Calculated properties

formula & space group & method & remark & formation energy per atom [eV per atom] & lab value \\
\hline
GeS & P63mc & PET-OMat-S (machine-learned potential) & doubtful: it includes the strain energy of another functional's geometry & -0.2 & GeS (Pnma): formation enthalpy = -69 kJ/mol (298 K) \\
VMo$_{11}$ & Immm & HSE06 hybrid DFT & doubtful: it includes the strain energy of another functional's geometry & 0.0 & - \\
Sr$_{2}$CaAsPO$_{8}$ & R3m & r2SCAN+D4 & doubtful: it includes the strain energy of another functional's geometry & -2.9 & - \\
Hf$_{2}$ZrTiN$_{2}$ & Amm2 & MACE-MPA-0 (machine-learned potential) & - & -1.3 & - \\
BaNiGe & Pnma & DFT (PBEsol) & - & -0.5 & - \\
Rb$_{2}$Al$_{3}$ & I4/mmm & TM & doubtful: it includes the strain energy of another functional's geometry & 0.1 & - \\
La$_{5}$GaSe$_{4}$ & I4/m & r2SCAN meta-GGA & - & -2.0 & - \\
Ag$_{2}$SnSe$_{2}$Te & Cmc2$_{1}$ & r2SCAN meta-GGA & - & -0.2 & - \\
Ag$_{2}$In$_{3}$ & C2/m & SevenNet-l3i5 (machine-learned potential) & doubtful: it relaxed to a cell whose proportions differ from the given one's by over 8% & 0.0 & - \\
FrKCl$_{2}$ & R-3m & DFT (PBEsol) & - & -1.9 & - \\
Ga$_{5}$Ge & Cmmm & r2SCAN meta-GGA & - & 0.2 & - \\
WRh$_{2}$ & I4$_{1}$/amd & r2SCAN meta-GGA & - & -0.2 & - \\
ScCuIn & P-62m & vdW-DF2 & doubtful: it includes the strain energy of another functional's geometry & -0.2 & - \\
Au$_{2}$CuSn & R3m & PET-MAD-S 1.6 (machine-learned potential) & - & 0.0 & - \\
Hf$_{2}$TiRh$_{3}$ & P4/mmm & MS0 & doubtful: it includes the strain energy of another functional's geometry & -0.9 & - \\
Mg$_{2}$NiBr$_{6}$ & C2/m & r2SCAN+rVV10 & - & -1.6 & - \\